DFT results

Compound & Space group & Theory & Formation energy [eV per atom] & measured \\
\hline
KTl & Fd-3m & DFT-r2SCAN & -0.1 & KTl (Cmce): formation enthalpy -13.5 kcal/mol (298 K) \\
Na$_{2}$FeIO$_{6}$ & P-31c & DFT-r2SCAN & -1.2 & - \\
CCl4 & Cmcm & r2SCAN+D4 & -0.3 & - \\
ZnCrSe$_{2}$ & I-42d & DFT-r2SCAN & -0.6 & - \\
Co3F8 & P-1 & r2SCAN+U & -2.2 & - \\
Yb$_{2}$AsI & P6$_{3}$/mmc & DFT-r2SCAN & -1.6 & - \\
Li$_{5}$BO$_{4}$ & I4$_{1}$md & r2SCAN+rVV10 & -2.2 & - \\
YAlHfO$_{5}$ & C2/c & DFT-PBE & -3.3 & - \\
RbCoO$_{2}$ & Pca2$_{1}$ & r2SCAN+U & -1.4 & - \\
Li$_{2}$CrF$_{4}$ & C2/m & DFT-r2SCAN & -3.0 & - \\
Sr$_{2}$RhC$_{2}$ & P-3m1 & DFT-r2SCAN & -0.3 & - \\
AuCd$_{2}$ & Fm-3m & DFT-r2SCAN & -0.2 & - \\
NbPb7Se2 & P3m1 & DFT-r2SCAN & -0.3 & - \\
RbGeI$_{3}$ (rubidium germanium iodide) & Pnma & r2SCAN+rVV10 & -0.9 & - \\
Li$_{6}$BeO$_{4}$ & P4$_{2}$/nmc & DFT-r2SCAN & -2.1 & - \\
Cr7B10 & Cmmm & DFT-r2SCAN & -0.4 & - \\
NaNi$_{3}$AlO$_{8}$ & P-3m1 & r2SCAN+rVV10 & -1.5 & - \\
SO$_{2}$ (sulfur(IV) oxide) & Aea2 & r2SCAN+D4 & -1.1 & - \\
ZrCuAl & Imma & DFT-PBEsol & -0.4 & - \\
Ta$_{3}$W$_{2}$ & I4/mmm & DFT-PBEsol & -0.1 & - \\
TaWGeC & P6$_{3}$mc & DFT-r2SCAN & -0.2 & - \\
Ta$_{3}$Ni$_{2}$Te$_{4}$ & P2/m & r2SCAN+rVV10 & -0.3 & - \\
elpasolite Cs2NaBiF6 & - & DFT-PBE & -2.7 & - \\
RbAs$_{3}$O$_{4}$Cl$_{2}$ & P1 & r2SCANh & -1.4 & - \\